First-principles data

Within DFT-PBE, MnFeCo3Ni3 (P4mm) (on the lattice of MnFePd3Ni3) is found to have a calculated band gap of 0.00 eV. Within DFT (LDA), Zn₂Ga₂Se₅ (P3̄m1, trigonal) is found to have a density of states within about 0.2 eV of the Fermi level of 0.238 states/eV per atom. BaSr₂Ru₃O₉ (P4/mmm, tetragonal) ((100) biaxial strain, ε = -0.5%) was studied in DFT-PBEsol, where its lattice constant c equals 11.77 Å, its density equals 6.946 g/cm³, its mean distance to the nearest neighbour equals 2.117 Å, its shortest distance from Sr to its first shell of neighbours equals 2.728 Å, its longest distance from Sr to its first shell of neighbours equals 2.778 Å and its strain normal to the (100) plane equals 0.389 %. Mg4SiGe (P4/mmm) (+3% uniaxial strain along [100]) was studied in PET-MAD-S 1.6+D3(BJ) (machine-learned potential), where its energy relative to the unstrained cell equals 6.336 meV/atom and its uniaxial stress, positive in tension equals 3.203 GPa. Within DFT-PBEsol, Hf₃SnO₈ (Fmm2, orthorhombic) is found to have a calculated band gap of 3.64 eV. GeSc2Se2Te2 (I-4m2) (-2% biaxial strain in the (001) plane) was studied in DFT-PBEsol (remark: doubtful: the gap is so narrow that the bands may be crossed or inverted), where its calculated smallest direct gap equals 0.264 eV. Within DFT-PBE, YSi2NbO8 (I-4) (-3.6% biaxial strain in the (001) plane) is found to have a volume of 9.9 Å³/atom. W₂MoSi₆ (C222, orthorhombic) ((100) biaxial strain, ε = +0.8%) was studied in MACE-MPA-0 (machine-learned potential), where its volume equals 13.6 Å³/atom. Li₂BiNbS₆ (R3̄, rhombohedral) was studied in SevenNet-l3i5 (machine-learned potential) (remark: without LO-TO splitting), where its top optical phonon equals 324 cm-1. Within LDA (VWN), a nanosheet of MoS₂ is found to have a calculated smallest direct gap of 1.807 eV. Within PET-OMAD-S (machine-learned potential), ordered Ge₀.₈₇₅Sn₀.₁₂₅ (P3m1, trigonal) ((0001) biaxial strain, ε = +1%) is found to have a volume of 24.6 Å³/atom. Within DFT-r2SCAN, ScTaO₄ (I4̄m2, tetragonal) (remark: doubtful) is found to have a mean electron mass of 0.52 m_e. beta-Co was studied in SCAN, where its net moment equals 1.81 μB/atom. When it is measured, the saturation moment per atom is 1.751 μB (fcc, extrapolated from measurements above the hcp-fcc transformation). CaZn₂P₂ (P3̄m1, trigonal) ((112̄0) biaxial strain, ε = -0.75%) was studied in HSE06@PBE, where its calculated smallest direct gap equals 1.889 eV. Within MACE-MPA-0 (machine-learned potential), NbVO4 (Cmmm) (+2.25% uniaxial strain along [001]) is found to have a volume of 11.7 Å³/atom. Within DFT-r2SCAN, InBAs2 (P-4m2) (+1.5% biaxial strain in the (001) plane) is found to have a volume of 20.7 Å³/atom.